PBEsol gives the (100) orthorhombic HgS3Se2Zn4 surface [Imm2, No. 44] (thickness t = 3.9 Å) an E_surf of 0.33 J/m^2.

r2SCAN gives the (10-10) hexagonal InIrNb surface [P-62m, No. 189] (thickness t = 13.3 Å) an E_surf of 2.02 J/m^2.

r²SCAN+rVV10 gives monoclinic FePd2Pt2 [Cm, No. 8] a N(E) within ~0.4 eV of E_F of 0.921 states/eV per atom, a spin polarization around the Fermi energy of -37.10 %, a largest atomic spin magnetic moment of 3.511 μB and a ΔH_mix relative to FePt4 (I4/m) and FePd4 (I4/m) of -14.83 meV atom⁻¹.

HSE06 predicts that the point defect N_O (2-fold site) in orthorhombic HgO6PdRh2 [Cmmm, No. 65] (substituted fraction x = 1/18) has an energy of substitution of 2.57 eV.